Computed values

According to r2SCAN+rVV10, InPO<sub>4</sub> (Imma, no. 74) has a magnetic moment of 0.0 μB per atom. At the r2SCAN level, Al<sub>2</sub>GaAgC (R-3m, no. 166) shows a magnetic moment of 0.0 μB per atom.